First-principles data

Formula; Symmetry; Case; Theory; Result
H/H-terminated Si₂ slab strained by −1% with an areal electron density of 15×10¹² cm⁻²; -; -; Quantum ESPRESSO (PBE, charged gate); "Stark shift of the gap -6 meV; capacitance-equivalent thickness 1.65 nm"
scheelite-type ZrGeO₄; -; -; r2SCAN meta-GGA; "density 6.02 g/cm³; energy above competing phases -15 meV/atom; cohesive energy 6.29 eV/atom"
Zr₃Sn₂C₂; P3̄m1; compare: mixture; LDA against the same mixture; energy in LDA above the mixture of its competing phases 24 meV per atom
NaVTeO6; Ima2; neutral O vacancy, O-rich; r²SCAN+U; formation energy 2.09 eV